First-principles data

When a Zn atom (bonded to 5 O; to 4 O without the defect; 2.50 Å from the defect) at interstitial H (charge +1; as a hydroxyl; nearest metals Zn at 2.5 Å, In at 2.6 Å, In at 2.6 Å, In at 3.0 Å and Zn at 3.2 Å) in a-InZnO (In:Zn = 5:1) is calculated with LAK on r²SCAN geometries (remark: such values missed their lab check; a learned potential made the glass), the C_Q (e²qQ/h) of ⁶⁷Zn is 16.2 MHz. We ran r²SCAN on a Zn atom (bonded to 4 O; 3.62 Å from the defect) at an O vacancy holding one H (charge -1; as H on metal; the missing O was bonded to 1 Ga and 2 Zn; nearest metals Zn at 1.5 Å, Zn at 2.1 Å, Ga at 2.7 Å, Ga at 2.9 Å and Ga at 3.4 Å) in a-GaZnO (Ga:Zn = 1:1) (remark: such values missed their lab check; a learned potential made the glass; metals trap two of the electrons) and found that its C_Q (e²qQ/h) of ⁶⁷Zn is -18.9 MHz and its EFG asymmetry parameter η is 0.85. We ran r²SCAN on a Zn atom (bonded to 5 O; 3.24 Å from the defect) at an O vacancy (charge 0; the missing O was bonded to 2 In, 1 Ga and 1 Zn; nearest metals Zn at 1.5 Å, Ga at 1.6 Å, In at 2.7 Å, In at 2.7 Å and Zn at 3.2 Å) in amorphous In-Ga-Zn oxide (In:Ga:Zn = 2:1:2) (remark: such values missed their lab check; a learned potential made the glass) and found that its C_Q (e²qQ/h) of ⁶⁷Zn is -5.5 MHz and its EFG asymmetry parameter η is 0.81. We ran LAK on r²SCAN geometries on a Zn atom (bonded to 5 O at 2.01 to 2.38 Å) in amorphous In-Ga-Zn oxide (In:Ga:Zn = 5:1:6) (defect-free, quenched sample 6) (remark: such values missed their lab check; a learned potential made the glass; the sign means little, as η is near 1) and found that its C_Q (e²qQ/h) of ⁶⁷Zn is -23.1 MHz. We ran LAK on r²SCAN geometries on a Zn atom (bonded to 4 O; 2.69 Å from the defect) at an O vacancy holding one H (charge +1; as H on metal; the missing O was bonded to 5 Zn; nearest metals Zn at 1.9 Å, Zn at 2.3 Å, Zn at 2.3 Å, Zn at 2.4 Å and Zn at 2.7 Å) in a-GaZnO (Ga:Zn = 1:5) (remark: such values missed their lab check; a learned potential made the glass) and found that its C_Q (e²qQ/h) of ⁶⁷Zn is 37.8 MHz. When a Zn atom (bonded to 4 O at 1.93 to 2.04 Å) in non-crystalline In–Ga–Zn oxide with [In]:[Ga]:[Zn] = 2:1:3 (non-defective cell, melt-quench realization 6) is calculated with LAK on r²SCAN geometries (remark: such values missed their lab check; a learned potential made the glass; the sign means little, as η is near 1), the C_Q (e²qQ/h) of ⁶⁷Zn is 25.8 MHz. We ran HSE06 on r²SCAN geometries on a Zn atom (bonded to 6 O; to 5 O without the defect; 2.61 Å from the defect) at interstitial H (charge -1; as a hydroxyl; nearest metals Zn at 2.4 Å, Zn at 2.6 Å, Ga at 2.7 Å, In at 2.7 Å and In at 3.0 Å) in non-crystalline In–Ga–Zn oxide with [In]:[Ga]:[Zn] = 3:2:1 (remark: such values missed their lab check; a learned potential made the glass; metals trap two of the electrons, and in HSE06 such forms are almost never as stable as charge +1; includes a lasting rearrangement of the glass) and found that its C_Q (e²qQ/h) of ⁶⁷Zn is -5.1 MHz. When a Zn atom (bonded to 4 O; 3.07 Å from the defect) at an O vacancy with one H 2.4 Å away (charge -1; as H on metal; the missing O was bonded to 1 Ga and 3 Zn; the metals nearest to the vacant site are Zn at 1.6 Å, Ga at 1.8 Å, Zn at 2.0 Å, Zn at 2.5 Å and Zn at 3.5 Å) in a-GaZnO (Ga:Zn = 1:2) is calculated with HSE06 on r²SCAN geometries (remark: such values missed their lab check; a learned potential made the glass; metals trap two of the electrons, and in HSE06 such forms are almost never as stable as charge +1), the C_Q (e²qQ/h) of ⁶⁷Zn is -24.8 MHz. We ran r²SCAN on a Zn atom (bonded to 4 O; 3.59 Å from the defect) at an O vacancy holding one H (charge -1; as H on metal; the missing O was bonded to 2 In and 1 Ga; nearest metals In at 1.6 Å, In at 2.1 Å, Ga at 2.4 Å, Zn at 3.6 Å and In at 3.9 Å) in non-crystalline In–Ga–Zn oxide with [In]:[Ga]:[Zn] = 10:1:1 (remark: such values missed their lab check; a learned potential made the glass; it may ionize in a larger cell; metals trap two of the electrons, and in HSE06 such forms are almost never as stable as charge +1) and found that its C_Q (e²qQ/h) of ⁶⁷Zn is -26.4 MHz and its EFG asymmetry parameter η is 0.63. We ran HSE06 on r²SCAN geometries on a Zn atom (bonded to 4 O; 3.81 Å from the defect) at interstitial H (charge -1; as a hydroxyl; nearest metals Zn at 2.4 Å, Ga at 2.4 Å, Ga at 2.6 Å, Ga at 2.8 Å and Zn at 3.1 Å) in amorphous In-Ga-Zn oxide (In:Ga:Zn = 1:3:6) (remark: such values missed their lab check; a learned potential made the glass; metals trap two of the electrons, and in HSE06 such forms are almost never as stable as charge +1) and found that its C_Q (e²qQ/h) of ⁶⁷Zn is 21.0 MHz. When a Zn atom (bonded to 4 O; 2.63 Å from the defect) at an O vacancy with one H 3.5 Å away (charge -1; as H on metal; the missing O was bonded to 1 In and 3 Zn; the metals nearest to the vacant site are In at 1.6 Å, Zn at 1.9 Å, Zn at 2.6 Å, Zn at 2.6 Å and Zn at 3.0 Å) in a-InZnO (In:Zn = 1:5) is calculated with r²SCAN (remark: such values missed their lab check; a learned potential made the glass; metals trap two of the electrons, and in HSE06 such forms are almost never as stable as charge +1; includes a lasting rearrangement of the glass), the C_Q (e²qQ/h) of ⁶⁷Zn is 23.5 MHz and the EFG asymmetry parameter η is 0.42. When a Zn atom (bonded to 5 O at 1.96 to 2.48 Å) in amorphous Ga-Zn oxide (Ga:Zn = 5:1) (defect-free, quenched sample 6) is calculated with r²SCAN with semicore states (remark: such values missed their lab check; a learned potential made the glass), the C_Q (e²qQ/h) of ⁶⁷Zn is 19.9 MHz. When a Zn atom (with a share of the trapped electrons; neighbours O at 1.93 and 2.00 Å; nearest metal Zn at 2.55 Å; 1.6 Å from the defect) at an O vacancy holding one H (charge -1; as H on metal; the missing O was bonded to 4 Zn; nearest metals Zn at 1.6 Å, Zn at 1.6 Å, Zn at 1.8 Å, Zn at 2.1 Å and Zn at 3.3 Å) in a-InZnO (In:Zn = 1:2) is calculated with LAK on r²SCAN geometries (remark: such values missed their lab check; a learned potential made the glass; it may ionize in a larger cell; metals trap two of the electrons, and in HSE06 such forms are almost never as stable as charge +1), the C_Q (e²qQ/h) of ⁶⁷Zn is 38.0 MHz and the EFG asymmetry parameter η is 0.34. When a Zn atom (bonded to 5 O; 2.45 Å from the defect) at interstitial H (charge -1; as a hydroxyl; nearest metals Zn at 2.5 Å, In at 2.5 Å, In at 2.7 Å, In at 2.8 Å and In at 3.0 Å) in non-crystalline In–Ga–Zn oxide with [In]:[Ga]:[Zn] = 4:1:1 is calculated with r²SCAN (remark: such values missed their lab check; a learned potential made the glass; metals trap two of the electrons, and in HSE06 such forms are almost never as stable as charge +1; includes a lasting rearrangement of the glass), the C_Q (e²qQ/h) of ⁶⁷Zn is 18.2 MHz and the EFG asymmetry parameter η is 0.49. When a Zn atom (bonded to 5 O; 2.41 Å from the defect) at interstitial H (charge +1; as a hydroxyl; nearest metals Ga at 2.4 Å, Zn at 2.4 Å, Zn at 2.7 Å, In at 3.0 Å and In at 3.2 Å) in non-crystalline In–Ga–Zn oxide with [In]:[Ga]:[Zn] = 3:1:1 is calculated with HSE06 on r²SCAN geometries (remark: such values missed their lab check; a learned potential made the glass), the C_Q (e²qQ/h) of ⁶⁷Zn is 10.4 MHz. When a Zn atom (bonded to 4 O; 3.74 Å from the defect) at an O vacancy with one H 2.1 Å away (charge -1; as H on metal; the missing O was bonded to 3 In; the metals nearest to the vacant site are In at 1.8 Å, In at 2.1 Å, In at 2.5 Å, In at 3.7 Å and In at 3.7 Å) in amorphous In-Ga-Zn oxide (In:Ga:Zn = 3:1:2) is calculated with r²SCAN (remark: such values missed their lab check; a learned potential made the glass; the structure isn't a minimum in HSE06; it may ionize in a larger cell; metals trap two of the electrons, and in HSE06 such forms are almost never as stable as charge +1), the C_Q (e²qQ/h) of ⁶⁷Zn is -29.7 MHz and the EFG asymmetry parameter η is 0.32. We ran LAK on r²SCAN geometries on a Zn atom (bonded to 4 O; 3.44 Å from the defect) at an O vacancy holding one H (charge -1; as H on metal; the missing O was bonded to 3 Ga; nearest metals Ga at 1.5 Å, Ga at 2.0 Å, Zn at 2.7 Å, Ga at 2.8 Å and Zn at 3.4 Å) in a-GaZnO (Ga:Zn = 2:1) (remark: such values missed their lab check; a learned potential made the glass; metals trap two of the electrons) and found that its C_Q (e²qQ/h) of ⁶⁷Zn is -29.1 MHz. When a Zn atom (bonded to 4 O; 3.98 Å from the defect) at an O vacancy holding one H (charge +1; as H on metal; the missing O was bonded to 1 In and 2 Zn; nearest metals Zn at 1.7 Å, Zn at 1.7 Å, Zn at 2.8 Å, In at 3.0 Å and In at 3.3 Å) in amorphous In-Ga-Zn oxide (In:Ga:Zn = 1:1:4) is calculated with r²SCAN (remark: such values missed their lab check; a learned potential made the glass; includes a lasting rearrangement of the glass), the C_Q (e²qQ/h) of ⁶⁷Zn is 23.5 MHz and the EFG asymmetry parameter η is 0.48. When a Zn atom (bonded to 4 O; 3.02 Å from the defect) at an O vacancy (charge +2; the missing O was bonded to 1 In and 2 Ga; nearest metals In at 2.4 Å, Ga at 2.4 Å, Zn at 2.7 Å, Zn at 2.8 Å and Zn at 3.0 Å) in amorphous In-Ga-Zn oxide (In:Ga:Zn = 1:2:1) is calculated with r²SCAN (remark: such values missed their lab check; a learned potential made the glass), the C_Q (e²qQ/h) of ⁶⁷Zn is 19.0 MHz and the EFG asymmetry parameter η is 0.86. We ran r²SCAN on a Zn atom (bonded to 3 O; to 4 O without the defect; 1.64 Å from the defect) at an O vacancy (charge 0; the missing O was bonded to 1 In, 1 Ga and 1 Zn; nearest metals Ga at 1.6 Å, Zn at 1.6 Å, In at 1.9 Å, Ga at 3.5 Å and Ga at 3.6 Å) in amorphous InGaZnO4 (cooled at 3 K/ps) (remark: such values missed their lab check; a learned potential made the glass) and found that its C_Q (e²qQ/h) of ⁶⁷Zn is -10.4 MHz and its EFG asymmetry parameter η is 0.39. We ran LAK on r²SCAN geometries on a Zn atom (bonded to 4 O at 1.92 to 2.00 Å) (the higher in coupling of 2 such) in a-InZnO (In:Zn = 1:3) (non-defective cell, melt-quench realization 7) (remark: such values missed their lab check; a learned potential made the glass) and found that its C_Q (e²qQ/h) of ⁶⁷Zn is 17.2 MHz. When a Zn atom (bonded to 4 O; 2.91 Å from the defect) at interstitial H (charge +1; as a hydroxyl; nearest metals Zn at 2.5 Å, In at 2.6 Å, Zn at 2.7 Å, Ga at 2.9 Å and Zn at 2.9 Å) in non-crystalline In–Ga–Zn oxide with [In]:[Ga]:[Zn] = 2:1:1 is calculated with HSE06 on r²SCAN geometries (remark: such values missed their lab check; a learned potential made the glass; includes a lasting rearrangement of the glass), the C_Q (e²qQ/h) of ⁶⁷Zn is -21.4 MHz. We ran LAK on r²SCAN geometries on a Zn atom (bonded to 4 O; 2.52 Å from the defect) at interstitial H (charge -1; as a hydroxyl; nearest metals Zn at 2.5 Å, Ga at 2.5 Å, Zn at 2.6 Å, Ga at 2.7 Å and Zn at 2.8 Å) in non-crystalline In–Ga–Zn oxide with [In]:[Ga]:[Zn] = 1:1:2 (remark: such values missed their lab check; a learned potential made the glass; metals trap two of the electrons, and in HSE06 such forms are almost never as stable as charge +1; includes a lasting rearrangement of the glass) and found that its C_Q (e²qQ/h) of ⁶⁷Zn is 12.3 MHz. When a Zn atom (bonded to 5 O; 3.56 Å from the defect) at an O vacancy (charge 0; the missing O was bonded to 1 In, 2 Ga and 1 Zn; nearest metals In at 1.6 Å, Ga at 2.0 Å, Zn at 2.1 Å, Ga at 2.2 Å and Zn at 3.6 Å) in non-crystalline In–Ga–Zn oxide with [In]:[Ga]:[Zn] = 1:3:2 is calculated with HSE06 on r²SCAN geometries (remark: such values missed their lab check; a learned potential made the glass), the C_Q (e²qQ/h) of ⁶⁷Zn is -18.4 MHz.